Simulation summary

Within r²SCAN, interstitial Sb in Ta2AlC (P63/mmc) (remark: not checked against measurements; it pushes an atom of Al off its site) is found to have a solution energy of Sb relative to bulk Sb of 3.36 eV. Within r²SCAN, interstitial Cr in NbN (P-6m2) (remark: not checked against measurements) is found to have a solution energy of Cr relative to bulk Cr of 7.82 eV.